First-principles data

[DFT (PBEsol)] CuCd (Pm-3m) (remark: doubtful): average vF = 13.36 10⁵ m/s
[DFT (PBE)] SnGeO4 (Cmmm), -3% uniaxial strain along [001]: V/N = 11 Å^3/atom
[bond-order (force field)] Cd2SeTe (R3m), +2.4% biaxial strain in the (0001) plane, other dimensions held: min. optical phonon freq. at Γ (imag. as negative) = 56.08 cm-1
[GW (G0W0@PBE)] cubic RbCdF3 (Pm-3m): calculated smallest direct gap = 7.775 eV